First-principles data

We ran r2SCAN+rVV10 on a surface O atom (bonded to 2 Al, and to Ti of the adsorbate; level with the adsorbate-free surface's top heavy atom; one of 3 alike) beside the adsorbed product of the step O-H* + (O)2TiCl2* → (O)3TiCl* + HCl (earlier: TiCl4 binds at O-H and loses Cl as HCl, then the grafted group loses Cl as HCl to another O-H) on (0001)-oriented α-Al₂O₃ with its surface hydroxylated to 15.3 bridging OH per nm² (coverage 0.73 × 10¹⁴ cm⁻²) (remark: the product may have lower forms) and found that its shortest O–Al bond length is 1.84 angstrom, its O-Al bond length (max) is 1.97 angstrom and its oxygen–titanium bond distance to the adsorbate is 1.78 angstrom.

When the band of the umbrella of CH3 bonded to three Mo (mixed with the antisymmetric deformation of CH3 bonded to three Mo; one mode per cell) at the reacting site after the step NMe2* → NMe* + CH3* (earlier: NMe2 is adsorbed alone) on pristine Mo(110) (1.1 nm² supercell) is calculated with DFT-PBEsol (remark: such values missed their lab check in r2SCAN+rVV10; the product may have lower forms), the harm. freq. is 1183 cm⁻¹.

We ran RPBE//r2SCAN+rVV10 on the reaction Mg* + SMe2(g) → Mg(SMe2)* at a top Mg atom (originally bonded to 5 Cl) on MgCl₂(101̄4) surface (surface unit cell of 1.56 nm²) (remark: not checked against measurements) and found that its reaction energy for uptake of the ligand is -0.30 eV.

We ran DFT (r2SCAN) on an O atom (bonded to 3 In; 3.00 Å from the defect) at an O vacancy with one H 2.3 Å away (charge -1; as H on metal; the missing O was bonded to 3 In; the metals nearest to the vacant site are In at 1.3 Å, In at 2.0 Å, In at 2.5 Å, In at 3.7 Å and In at 3.8 Å) in amorphous In-Ga oxide (In:Ga = 3:1) (remark: not checked against measurements; a learned potential made the glass; the structure isn't a minimum in HSE06; it may ionize in a larger cell; metals trap two of the electrons, and in HSE06 such forms are almost never as stable as charge +1; without the cell's charged background, about 0.2 eV higher per unit of positive charge; with the core hole its sign may differ) and found that its O 1s binding energy shift in the initial-state approximation, relative to the O mean in the pristine film is -0.74 eV and its initial-state ΔBE(O 1s) vs. the same atom without the defect is -0.20 eV.

When chlorine interstitial defect in amorphous In-Ga-Zn oxide of metal composition In:Ga:Zn = 3:2:1 (mean of the values at the individual sites) is calculated with HISS + transition-state theory with r2SCAN prefactors (remark: a learned potential made the glass; not checked against measurements; a lower hop is often missed; one hop doesn't show how mobile it is), the log10(rate/s⁻¹) of the lowest-barrier Cl hop to a new site, q = -1, T = 100 °C is -6.3, the log10(rate/s⁻¹) of the lowest-barrier Cl hop to a new site, q = -1, T = 250 °C is -0.9 and the log10(rate/s⁻¹) of the lowest-barrier Cl hop to a new site, q = -1, T = 400 °C is 2.1.

When a cadmium atom occupying a strontium lattice site in cubic strontium titanium oxide is calculated with hybrid DFT (HSE06), the lowest stable charge state is 0.00 e.

When the aqueous oxidation of the Ge-Ge bond of Ge(OGeH3)2(GeH3)-GeH3 (a cluster model of germanium under its native oxide) by HO2⁻ (explicit solvation by 3 extra waters, 1 molar etchant, oxidation in more than one elementary step) is calculated with ωB97M-V/SMD//B3LYP-D4 (remark: this method missed its lab check; ωB97M-V's barriers for Ge and SiGe are far above those from measured etch rates), the maximum Gibbs energy rise from the reactants or any minimum to a later transition state at 25 °C is 74.4 kJ mol⁻¹, the log10 of the pseudo-first-order Eyring rate constant per bond in s⁻¹ at 25 °C and 1 mol/L etchant is -0.2 and the dilute-limit log k at 25 °C (k = second-order Eyring rate constant per bond in M⁻¹ s⁻¹) is -0.2.

When an H atom (neighbours Zn at 1.57 Å (which has 3 O), Zn at 1.74 Å (3 O); nearest O at 2.41 and 2.48 Å) at an O vacancy with one H 2.0 Å away (charge 0; as H on metal; the missing O was bonded to 4 Zn; the metals nearest to the vacant site are Zn at 1.9 Å, Zn at 1.9 Å, Zn at 2.3 Å, Zn at 2.4 Å and Zn at 3.4 Å) in a-InZnO (In:Zn = 1:5) is calculated with LAK on r2SCAN geometries (remark: a learned potential made the glass; it may ionize in a larger cell; this form is never the stable one in HSE06), the s-channel spin population in the atom's projector augmented-wave sphere is 0.012 electrons.